| formula | case | functional | remark | result |
|---|---|---|---|---|
| α-cristobalite SiO2(101) surface with 4.9 single silanol groups per nm² | band of the Si-O stretch of OH bonded to Si (the lower in wavenumber of 2 such; one mode per cell) at the reacting site after the step O-SiMe3* + ZnEt2 → O-ZnEt* + SiMe3Et (earlier: SiMe3(NMe2) binds at O-H and loses NMe2 as HNMe2), 1.6 nm² cell | PBEsol | the product may have lower forms | bond length averaged over the stretching bonds 1.648 angstrom |
| bare Ru(0001) | band of the C-H stretch of CH3 bonded to C (the 2nd highest in wavenumber of 3 such; one mode per cell) at the reacting site after the step Cu(acac)2 → Cu(acac)* + acac*, 1.0 nm² cell | r2SCAN+rVV10 | the product may have lower forms | bond length averaged over the stretching bonds 1.121 angstrom; bond-parallel Cartesian force constant k_∥ between the two bonded atoms 22.7 eV/Å² |
| β-Si3N4(0001) covered with NH2 (6.0 nm⁻²) and NH (6.0 nm⁻²) | band of the symmetric N-H stretch of weakly hydrogen-bonded NH2 bonded to Hf and Si (the higher in wavenumber of 2 such; one mode per cell) at the reacting site after the step N-HfCl2(NH2)* + NH3 → N-HfCl(NH2)2* + HCl (earlier: HfCl4 binds at N-H and loses Cl as HCl, then NH3 replaces the grafted group's Cl with NH2, releasing HCl), 1.5 nm² cell | rev-vdW-DF2 | the product may have lower forms | bond length averaged over the stretching bonds 1.021 angstrom |
| Si(111) covered with hydrogen except at the reacting site | band of the Si-Si stretch of SiH bonded to two Cl and Si (mixed with the motion of the slab's own bonds; symmetric Si-Cl stretch of Cl bonded to Si; one mode per cell) at the reacting site after the step SiHCl3(g) → SiHCl2* + Cl* (at two neighbouring top atoms (bare Si and bare Si)), 1.2 nm² cell | r2SCAN+rVV10 | the product may have lower forms | bond length averaged over the stretching bonds 2.347 angstrom; bond-parallel Cartesian force constant k_∥ between the two bonded atoms 8.8 eV/Å² |
| Si0.5Ge0.5(100), with OH on each dimer's Si and H on its Ge, on alternate sides of the row | band of the antisymmetric Hf-Cl stretch of Cl bonded to Hf (mixed with the motion of the slab's own bonds; 2 modes per cell) at the reacting site after the step O-H* + HfCl4 → O-HfCl3* + HCl, 1.2 nm² cell | r2SCAN+rVV10 | one random arrangement of the alloy; the product may have lower forms | bond length averaged over the stretching bonds 2.318 angstrom; bond-parallel Cartesian force constant k_∥ between the two bonded atoms 15.5 eV/Å² |
| hydroxylated α-Al2O3(0001) slab bearing 15.3 bridging OH per square nanometer of surface | band of the symmetric Mo-F stretch of F bonded to Mo (one mode per cell) at the reacting site after the step O-MoF5* + H2O → O-MoF4(OH)* + HF (earlier: MoF6 binds at O-H and loses F as HF), 1.4 nm² cell | rev-vdW-DF2 | the product may have lower forms | bond length averaged over the stretching bonds 1.907 angstrom |